[HSE06 on r2SCAN geometries] a-InGaZnO₄ obtained at a quenching rate of 3 K ps⁻¹, O atom (bonded to 2 Ga and 2 Zn at 1.87 to 2.07 Å), defect-free, melt-quenched sample 4 (remark: such values missed their lab check; a learned potential made the glass): ¹⁷O QCC (C_Q) = 2.98 MHz